Calculated properties

PtRh2Ru (I-4m2)
functional: HSEsol
computed E_gap: 0.00 eV

Ga2PN (P3m1)
functional: HISS
computed E_gap: 0.00 eV

Ag4Zr (I4/m)
functional: r²SCAN
computed E_gap: 0.00 eV

C54 TiGe2 (Fddd), +2% biaxial strain in the (100) plane
functional: MS-PBEl
computed E_gap: 0.00 eV
experiment: unstrained TiGe2 (Fddd): band gap = 0 eV (metallic, no gap)

Li5HF4 (R-3m), +3% biaxial strain in the (0001) plane
functional: RS-DDH
computed E_gap: 8.64 eV

Ba2MgAl7 (P-4m2), on the lattice of Ba2ZnAl7
functional: HSE03
computed E_gap: 0.00 eV

Zn3SnSe2Te2 (R3m)
functional: vdW-DF-cx
computed E_gap: 0.43 eV

CaSr2SbCl3 (P4/mmm)
functional: HSE06
computed E_gap: 2.42 eV

RbBrF2 (P6_3/mmc), +2% (0001) biaxial strain, out-of-plane dimension fixed
functional: MGGAC
computed E_gap: 4.16 eV

PtCo3N (Pm-3m)
functional: M06-SX
computed E_gap: 0.00 eV

LiCaP (P4/nmm)
functional: HSE06
computed E_gap: 1.83 eV

Al5Pt4Rh (P4/m)
functional: HSE06
computed E_gap: 0.00 eV

CaWO4 (I41/a), +1.5% biaxial strain in the (001) plane, other dimensions held
functional: HSE06
computed E_gap: 5.73 eV

AgLuOS (Cmme), fixed LuAuOS cell
functional: HSE06
computed E_gap: 2.16 eV

InPdPtZr (F-43m)
functional: HSE03
computed E_gap: 0.00 eV

CuLiTi4 (Cmmm)
functional: optB86b-vdW
computed E_gap: 0.00 eV